WTaC in R3m was studied in r2SCAN, where its ρ_ab (phonon-limited, 300 K) equals 20.15 μΩ-cm, its phonon contribution to the c-axis resistivity at room temperature equals 22.82 μΩ-cm, its EPC constant λ equals 0.568 and its mean free path of electrons at room temperature equals 5.093 nm.

Au2Zr in I4/mmm, No. 139 was studied in PBEsol, where its ρ_ab (phonon-limited, 300 K) equals 52.42 μΩ-cm, its phonon contribution to the c-axis resistivity at room temperature equals 74.16 μΩ-cm, its EPC constant λ equals 0.269 and its mean free path of electrons at room temperature equals 6.587 nm.

Within PBEsol, N3Ta2W in P-6, No. 174 (on the lattice of Ta2NbN3) is found to have a ρ_ab (phonon-limited, 300 K) of 35.06 μΩ-cm, a phonon contribution to the c-axis resistivity at room temperature of 49.59 μΩ-cm, an EPC constant λ of 0.692 and a mean free path of electrons at room temperature of 3.928 nm.

Within PBEsol, Cu (+1.6% biaxial strain in the (001) plane, other dimensions held) is found to have a ρ_ab (phonon-limited, 300 K) of 1.831 μΩ-cm, a phonon contribution to the c-axis resistivity at room temperature of 1.838 μΩ-cm, an EPC constant λ of 0.127 and a mean free path of electrons at room temperature of 37.47 nm. Measurements on unstrained Cu (Fm-3m) find a resistivity of 1.75 μΩ cm (not hard-drawn) and an electron–phonon coupling constant of 0.13 (average over Fermi surface). Measurements on unstrained Cu (fcc, Fm-3m) find a resistivity of 1.72 μΩ cm (293 K).

Au in Fm-3m (-1% biaxial strain in the (001) plane) was studied in r2SCAN, where its ρ_ab (phonon-limited, 300 K) equals 2.789 μΩ-cm, its phonon contribution to the c-axis resistivity at room temperature equals 2.869 μΩ-cm, its EPC constant λ equals 0.203 and its mean free path of electrons at room temperature equals 31.27 nm. In experiments on unstrained Au (Fm-3m), the resistivity is 2.35 μΩ cm (DC), the resistivity is 2.19 μΩ cm (293 K) and the electron–phonon coupling constant is 0.13 (femtosecond pump-probe reflectivity).

Within PBEsol, MoW2 in P-3m1, No. 164 is found to have a ρ_ab (phonon-limited, 300 K) of 5.372 μΩ-cm, a phonon contribution to the c-axis resistivity at room temperature of 5.220 μΩ-cm, an EPC constant λ of 0.324 and a mean free path of electrons at room temperature of 15.39 nm.

gamma AlTi (at 2 GPa) was studied in r2SCAN, where its ρ_ab (phonon-limited, 300 K) equals 14.02 μΩ-cm, its phonon contribution to the c-axis resistivity at room temperature equals 25.38 μΩ-cm, its EPC constant λ equals 0.382 and its mean free path of electrons at room temperature equals 6.277 nm. In the lab, AlTi (phase not stated) at ambient pressure shows a resistivity of 48.5 μΩ cm (fused sample).

AgAl5MoW in P4/mmm, No. 123 (on the lattice of WMoCuAl5) was studied in PBEsol, where its ρ_ab (phonon-limited, 300 K) equals 34.79 μΩ-cm, its phonon contribution to the c-axis resistivity at room temperature equals 21.54 μΩ-cm, its EPC constant λ equals 0.187 and its mean free path of electrons at room temperature equals 22.38 nm.